Calculated properties

Hf5Si3 [P63/mcm], neutral V_Hf defect, hafnium-rich environment | r2SCAN | E_form: 2.41 eV
MgZr2N3 [Pnma], neutral V_N defect, nitrogen-rich environment | r2SCAN | E_form: 3.96 eV
wolframite-type MgWO4 [P2/c], neutral V_O defect, oxygen-rich environment | r2SCAN+U | E_form: 5.60 eV
Sr2ScCrAsO3 [P4/nmm], neutral V_O defect, oxygen-rich environment | r2SCAN | E_form: 5.49 eV
KMgBO3 [P213], neutral B vacancy, B-rich | r2SCAN | E_form: 9.29 eV
SrMn3(PO4)3 [Imma], neutral V_Mn defect, manganese-rich environment | r2SCAN+U | E_form: 5.24 eV
AgSbS [Pnma], neutral V_Ag defect, silver-rich environment | r2SCAN+rVV10 | E_form: 0.23 eV
LaSbS3 [P21/c], neutral Sb vacancy, Sb-rich | r2SCAN+rVV10 | E_form: 1.88 eV
ScAlO3 perovskite, neutral V_Al defect, aluminum-rich environment | r2SCAN | E_form: 13.07 eV
Mg2Ni2Ta2O9 [P-3c1], neutral Ni vacancy, Ni-rich | r2SCAN+U | E_form: 5.35 eV
anti-CdI2-type Ti2O [P-3m1], neutral O vacancy, O-rich | r2SCAN | E_form: 5.79 eV
ordered In0.5Ga0.5Te0.5Se0.5 [P-6m2], neutral V_Se defect, selenium-rich environment | r2SCAN+rVV10 | E_form: 2.70 eV
MgZr2N [R-3m], neutral N vacancy, N-rich | r2SCAN | E_form: 4.03 eV
Bi3InS6 [R3m], neutral V_S defect, sulfur-rich environment | HSE06+D3 | E_form: 1.75 eV
CuNi2Te4 [Fd-3m], neutral V_Te defect, tellurium-rich environment | r2SCAN | E_form: 1.43 eV
AgMgGaTe3 [C2221], neutral V_Ag defect, silver-rich environment | r2SCAN | E_form: 0.84 eV